* InAlAs2 (P3m1, trigonal), biaxial ε∥ = -2%, (11-20) plane: r2SCAN lowest Γ-point phonon frequency excluding acoustic modes (imaginary reported as negative) 53.14 cm^-1